Si0.5Ge0.5(100)-(2×1), with one H on each dimer atom, etch step (*Ge)(*Si)(*SiH)GeH + H2O(g) → (*Si)(*SiH)GeH(OH) + *GeH (H2O breaking the Ge-Ge back bond), at the Ge that starts bonded to H at 1.54, Si at 2.40, Si at 2.46 and Ge at 2.44 Å, whose 2.44 Å bond breaks, 1.22 nm² cell / transition-state theory on r2SCAN+rVV10 (remark: this method missed its lab check on barriers; one random arrangement of the alloy) / log10 reaction rate (s⁻¹ per free site, from gas, 1 Torr, 25 °C) -22.2 / log10 reaction rate (s⁻¹ per free site, from gas, 1 Torr, 250 °C) -11.7 / log10 reaction rate (s⁻¹ per free site, from gas, 1 Torr, 600 °C) -5.9 / base-10 logarithm of the first-order rate constant in s⁻¹ for reaction of the adsorbed reactant at 25 °C -16.6 / base-10 logarithm of the first-order rate constant in s⁻¹ for reaction of the adsorbed reactant at 250 °C -4.7
added chlorine atom in amorphous Al60Ti40, in one cell, at the highest saddle of the easiest endless path, with nearby atoms Ti 2.29, Ti 2.30, Ti 2.32, Al 2.39, Al 2.40 Å away, without zero-point energy / PBEsol on rescaled r2SCAN geometries (remark: not checked against measurements; the chain of hops may not join up in DFT; for H in metallic glasses such barriers are mostly above the measured ones; a learned potential made the glass) / per-atom activation energy of the permeation coefficient with Cl2 gas as the reference state 1.14 eV
clean Mo(110) surface, band of the C-C stretch of CH bonded to two C, Mo and Pt (mixed with the bend of CH bonded to two C and three Mo; skeletal bend at CH bonded to two C and three Mo; the lower in wavenumber of 2 such; one mode per cell) at the reacting site after the step Pt(MeCp)Me3 → Pt(MeCp)Me2* + Me*, cell covering 1.1 square nanometres / DFT (PBEsol) (remark: other bonds also changed, which the equation doesn't show; the product may have lower forms) / d_avg of the bonds involved in the stretching mode 1.570 Å
Zn(C2H5)2 on bare Ag(111), molecular adsorption, coverage 0.87 nm⁻² / rev-vdW-DF2 (remark: the same calculation in r2SCAN+rVV10 missed its lab check) / adsorption energy, negative when adsorption is favourable -0.64 eV
m-hafnium dioxide, Nb-vacancy pair (NbHf–VO), charge 0, spin 1/2, on the O site with 4 Hf at a mean 2.20 Å, about C1 symmetry, nucleus: Nb with 6 O at 2.04 to 2.24 Å, part of the defect and with the most spin / DD-PBE0 on HSE06 geometries / site spin magnetisation (Voronoi-cell integration) 0.794 electrons
In-Ga-Zn oxide (amorphous, 10:1:1 metal atomic ratio), O atom (bonded to 3 In and 1 Ga; 3.99 Å from the defect) at an O vacancy with one H 2.1 Å away (charge -1; as H on metal; the missing O was bonded to 3 In and 1 Zn; the metals nearest to the vacant site are In at 1.6 Å, In at 1.8 Å, Zn at 2.4 Å, In at 2.8 Å and In at 3.5 Å) / r2SCAN meta-GGA (remark: not checked against measurements; a learned potential made the glass; it may ionize in a larger cell; metals trap two of the electrons, and in HSE06 such forms are almost never as stable as charge +1; without the cell's charged background, about 0.2 eV higher per unit of positive charge; with the core hole its sign may differ) / initial-state ΔBE(O 1s) vs. the O mean in the defect-free film 0.21 eV / initial-state chemical shift of the O 1s XPS binding energy from the same atom's defect-free value 0.04 eV
O vacancy near the interface of SiO2 on Si0.75Ge0.25(001) at the in-plane lattice constant of Si, 5.7 Å into the amorphous SiO2 from interface 1, total charge 0, reaction: Si-Si + a free H atom → Si• + H-Si, or a bridge of H / HSE06 hybrid DFT (remark: one path at one site in one model; may include a change elsewhere in the stack; not checked against measurements) / E_IS relative to neutral site + free H atom 0.03 eV / transition-state energy relative to the neutral site plus a free H atom 0.07 eV / relative energy of the final state, neutral site plus free H atom as reference -1.71 eV
rutile germanium oxide, In-on-Ge substitution (InGe) / DD-RSH-CAM (remark: a charge may not be stable; the host's gap may be too wide; this method missed its lab check) / donor level (+/0) above E_v 1.17 eV / donor level (+/0) below E_c 4.02 eV
Al(CH3)2(Cp)* → Al(CH3)(Cp)* + CH3* on the Al/Rh-terminated RhAl(110) surface / RPBE//rev-vdW-DF2 (remark: an adsorbate's ring lies on the surface, and has nearly left its metal) / forward barrier E_a,fwd, referenced to the adsorbed reactant 0.18 eV
amorphous Ga-Zn-O with Ga:Zn = 5:1, Ga atom (with a share of the trapped electrons; neighbours O at 1.90, 1.91, 1.97 and 2.34 Å; nearest metal Ga at 2.65 Å; 1.53 Å from the defect) at an O vacancy (charge 0; the missing O was bonded to 3 Ga; nearest metals Ga at 1.5 Å, Ga at 1.6 Å, Ga at 2.2 Å, Ga at 3.1 Å and Zn at 3.5 Å) / r2SCAN meta-GGA (remark: a learned potential made the glass) / number of s electrons gained within the atom's sphere on introducing the defect 0.08
amorphous In-Ga-O with In:Ga = 1:5, O atom (neighbours Ga at 1.88 Å (which has 4 O), Ga at 1.90 Å (5 O), Ga at 1.91 Å (5 O)), pristine structure from quench run 8 / r2SCAN ΔSCF (remark: not checked against measurements; a learned potential made the glass) / O 1s binding energy relative to the average for oxygen in the defect-free film 0.57 eV
In-Ga-Zn oxide (amorphous, 1:2:1 metal atomic ratio), Zn atom (bonded to 5 O; 3.54 Å from the defect) at an O vacancy holding one H (charge +1; as H on metal; the missing O was bonded to 1 In and 2 Ga; nearest metals Ga at 1.7 Å, In at 2.7 Å, Ga at 2.9 Å, Ga at 3.0 Å and Zn at 3.1 Å) / LAK on r2SCAN geometries (remark: such values missed their lab check; a learned potential made the glass) / ⁶⁷Zn quadrupolar coupling constant C_Q 16.0 MHz
Q³ α-cristobalite SiO2(101) surface (4.9 SiOH nm⁻²), band of the bend of OH bonded to Si (mixed with the Si-O stretch of OH bonded to Si; motion of the slab's own bonds; 4 modes per cell) at the reacting site before the step La-O-H* + HfCl4 → La-O-HfCl3* + HCl (earlier: LaCp3 binds at O-H and loses Cp as CpH, then H2O replaces the grafted group's Cp with OH, releasing CpH (twice)), cell covering 1.6 square nanometres / rev-vdW-DF2 (remark: not checked against measurements; other bonds also changed, which the equation doesn't show) / surface-normal component of the infrared intensity per cell 69 km/mol
hydroxylated (1-102)-oriented α-Al2O3 slab with 4.1 singly coordinated and 4.1 bridging OH groups per nm², surface Al atom (bonded to 5 O, and to Cl of the adsorbate; 1.7 Å below the adsorbate-free surface's top heavy atom; one of 2 alike) beside intact adsorbed HfCl4, 0.82 nm⁻² coverage / r2SCAN ΔSCF on r2SCAN+rVV10 geometries (remark: its lab check passed, but had no case like this; a bond of the surface opens) / Al 2p3/2 CLS relative to the substrate component 0.07 eV / initial-state part of BE(Al 2p3/2) − BE(substrate Al 2p3/2) 0.04 eV / final-state relaxation term in BE(Al 2p3/2) − BE(substrate Al 2p3/2) 0.03 eV
reaction Ru(Me-amd)* → Ru* + Me-amd* on Al/Ru-terminated RuAl(110), Me-amd: N,N'-dimethylacetamidinate / rev-vdW-DF2 / Ru–N distance in the transition state, breaking bond 2.63 Å / imaginary frequency of the transition state (magnitude, rigid slab) 95 1/cm / net atomic Bader charges summed over the adsorbate in the transition state -1.26 e / ZPE(TS) − ZPE(reactant state) 0.00 eV
gas-phase proton-transfer reaction RhCl3 + PH3 → Rh(PH2)Cl2 + HCl / transition-state theory with Eckart tunneling on r2SCAN-D4//ωB97X-D3(BJ) (remark: the same calculation in ωB97M-V missed its lab check on rates; in ωB97M-V at 300 °C it's limited by collisions, so only an upper bound; a ground state's spin is unsure; needs a change of spin, so may be far slower; overstated, as the saddle lies below the reactants) / log₁₀ k_∞ at 100 °C (singlet PES, k_∞ in cm³ molec⁻¹ s⁻¹) -9.4 / log₁₀ k_∞ at 200 °C (singlet PES, k_∞ in cm³ molec⁻¹ s⁻¹) -9.3 / log₁₀ k_∞ at 300 °C (singlet PES, k_∞ in cm³ molec⁻¹ s⁻¹) -9.3 / log₁₀ k_∞ at 400 °C (singlet PES, k_∞ in cm³ molec⁻¹ s⁻¹) -9.3
oxygen-vacancy–hydrogen complex near the interface of a-Al2O3-capped β-Ga2O3(-201), depth in a-Al2O3 = 1.4 Å, relative to interface 1 / TASK (remark: one site in one model; shallow levels aren't counted; the passivant doesn't stay bonded at the defect; its depth differs with its charge) / favoured charge state q at E_F = E_VBM of β-Ga2O3 3 e / stable charge with the Fermi level at the CBM of β-Ga2O3 1 e
bare Al(111), surface Al atom (bonded to 8 Al, and to C of the adsorbate; level with the adsorbate-free surface's top heavy atom; one of 2 alike) beside the adsorbed product of the step Co(C5H5)(CO)* → Co(C5H5)* + CO* (earlier: CoCp(CO)2 dissociates at its bond to CO), coverage 0.91 per nm² / RPBE ΔSCF on r2SCAN+rVV10 geometries (remark: its lab check passed, but had no case like this; the product may have lower forms) / Al 2p3/2 core-level binding energy (CLBE, Fermi-level reference, aligned to one measured peak) 72.57 eV / Al 2p3/2 CLS relative to the substrate component -0.08 eV
a 6-atom Re cluster on bare TaC(100), lowest flat-lying form / r2SCAN+rVV10 / shortest intracluster Re–Re distance 2.40 Å / shortest distance to a surface C atom 1.97 Å / total Bader charge of the cluster -0.13 e / μ_spin(cluster), Hirshfeld 0.0 μ_B / cluster–support adhesion energy, E_adh (gas-phase cluster fixed in the adsorbed geometry as reference, positive for binding) 20.15 eV
Sn substituting for one Ru atom at a depth of 4.4 Å in Ru(10-11) / rev-vdW-DF2 / vertical offset of Sn above the highest atoms of the clean substrate -4.33 Å / Sn displacement from the ideal lattice site 0.04 Å / d_min(Sn–Ru) 2.71 Å / Sn Bader charge 0.60 e / max. host atom displacement 0.14 Å
wurtzite AlN in P63mc, Ge on Al's site next to Y on Al's site, charge 0, spin 1/2, about C1 symmetry, nucleus: Y with 5 N at 2.16 to 2.93 Å, part of the defect, 2.92 Å from the atom with the most spin / r2SCAN on HSE06 geometries (remark: this charge is never the stable one; the isotropic part lacks core polarization) / ⁸⁹Y isotropic hyperfine coupling constant -14.2 MHz / ⁸⁹Y uniaxial hyperfine constant (A∥ − a_iso)/2 -6.64 MHz
Si2N2O in Cmc21, Bi on Si's site, charge 0, spin 1/2, about C1 symmetry, nucleus: Bi with 1 O at 2.10 Å and 3 N at 2.10 to 2.12 Å, part of the defect, 2.1 Å from the atom with the most spin / r2SCAN on HSE06 geometries (remark: the isotropic part lacks core polarization) / ²⁰⁹Bi isotropic hyperfine coupling constant A_iso 19183 MHz / anisotropic ²⁰⁹Bi hyperfine constant b (A∥ = a + 2b) 73.2 MHz
amorphous In-Zn-O with In:Zn = 1:5, Zn atom (bonded to 5 O; to 4 O without the defect; 2.28 Å from the defect) at interstitial H (charge -1; as a hydroxyl; nearest metals Zn at 2.3 Å, Zn at 2.5 Å, Zn at 2.5 Å, Zn at 2.5 Å and In at 2.8 Å) / r2SCAN meta-GGA (remark: such values missed their lab check; a learned potential made the glass; it may ionize in a larger cell; metals trap two of the electrons, and in HSE06 such forms are almost never as stable as charge +1; includes a lasting rearrangement of the glass) / ⁶⁷Zn quadrupolar coupling constant C_Q -18.4 MHz / asymmetry η_Q of the quadrupole coupling tensor 0.83
silicon adatom on a (001)-oriented, Si-terminated surface of MnP-structure PdSi, lowest-energy termination, no surface reconstruction / RPBE (remark: the same calculation in r2SCAN missed its lab check on pure metals' adatoms; its lowest form is Si vacancy plus 2 × Si adatom; a lower path may exist; a lower form of the defect may exist; may depend on the cell's size; this ideal face wouldn't be stable in equilibrium) / E_m∥, migration barrier in the [010] direction 1.07 eV / migration barrier along [010] relative to the lowest metastable state on the path 0.62 eV / height of the saddle point above the unreconstructed defect for motion along [010] 0.89 eV / E_m (⊥ [010]) 1.17 eV / ΔE_mig (⊥ [010], relative to lowest metastable state on path) 1.17 eV / relative saddle energy (path ⊥ [010], unreconstructed defect taken as zero) 1.00 eV
reaction TiCp2* → Ti(Cp)* + (Cp)* on Si/Ti-terminated Ti5Si3(0001) / rev-vdW-DF2 (remark: this method missed its lab check; the program warned about an electronic state) / forward barrier E_a,fwd, referenced to the adsorbed reactant 0.63 eV
Ga-for-Ta substitution in amorphous Ta4N, mean across local environments, one per site / r2SCAN meta-GGA (remark: not checked against measurements; a learned potential made the glass; sites were chosen for an easy hop of the host's atom) / attractive interaction energy with a neighbouring Ta vacancy (negative if repulsive) 0.04 eV / ΔE‡ for the hop into a neighboring Ta vacancy 0.46 eV / vacancy-mechanism activation energy referenced to Ta self-diffusion, ΔE_m − E_b with E_b positive for attraction -0.38 eV
gallium(III) nitride in #186, substitutional Cu on the Ga site at a mixed-type threading dislocation with b = a + c, b = 1/3⟨11-23⟩, line direction [0001], slip plane (1-100), lowest-energy core found, one defect every 10.4 Å along the line / r2SCAN meta-GGA (remark: this method missed its lab check in Si; may not be converged with the cell's size) / binding energy to the dislocation in charge state -1 (positive = attractive) 2.13 eV / binding energy to the dislocation in charge state 0 (positive = attractive) 2.33 eV / binding energy to the dislocation in charge state -2 (positive = attractive) 2.18 eV
solid Sc(C5HMe4)3 (C5HMe4 has SMILES Cc1c(C)c(C)[cH-]c1C), molecular crystal, space group R-3, 2 formula units per primitive cell, hypothetical packing copied from the Lu analogue / r2SCAN-D4//rev-vdW-DF2 (remark: the same calculation in rev-vdW-DF2 missed its lab check on differences between like compounds; melting and decomposition are ignored; this method overstates metal-organics' vapor pressures, on average over tenfold) / log10 vapour pressure (Pa) at 25 °C -4.9 / log10 vapour pressure (Pa) at 175 °C 2.6 / log10 vapour pressure (Pa) at 225 °C 4.0 / log10 vapour pressure (Pa) at 275 °C 5.2 / subl. temp. (VP = 1 mmHg) 435 K
clean Ir(111) surface, band of the antisymmetric C-H stretch of CH3 bonded to C (4 modes per cell) at the reacting site before the step ZnEt* → Zn* + Et* (earlier: ZnEt2 dissociates at its bond to Et), cell covering 1.0 square nanometres / DFT (PBEsol) (remark: not checked against measurements) / surface-normal component of the infrared intensity per cell 13 km/mol
one niobium atom substituting for nickel in the uppermost plane of the nickel-terminated (100) face of delta-Ni2Si, indexed with b < a < c / rev-vdW-DF2 (remark: this method missed its lab check on pure metals) / ΔE_seg (this site minus the equivalent site at 4.4 Å depth) 0.26 eV
adsorbate-free β-Si3N4(0001), etch step *Si + *NH2 + HBr(g) → *Si-Br + NH3(g) (HBr turning NH2 into NH3; once the site has reacted with 2 HBr), computational cell spanning 1.50 nm² in the surface plane / r2SCAN+rVV10 (remark: the surface is metastable, as it has a lower form) / Si-Br distance at the transition state (a bond that the reaction forms) 2.46 Å / N-H distance at the transition state (a bond that the reaction forms) 2.04 Å / scissile Br–H bond length in the transition structure 1.46 Å / transition-state N-Si bond length, shorter of the two bonds broken 1.75 Å / N-Si distance at the TS (longer of the two bonds cleaved) 2.74 Å / ν_imag(TS) (lower bound) 424 1/cm
moly disilicide in #139, indium impurity atoms dissolved, chemical-potential range limited by precipitation of the pure elements or by vacancies forming spontaneously, without other compounds as competing phases / RPBE on r2SCAN geometries (remark: not checked against measurements; may not be converged with the cell's size; a lower, disordered structure isn't counted; this route is in doubt) / activation energy for interstitial diffusion at equilibrium under Mo-rich conditions, referenced to the most stable site 7.40 eV / activation energy for interstitial diffusion at equilibrium under Si-rich conditions, referenced to the most stable site 6.71 eV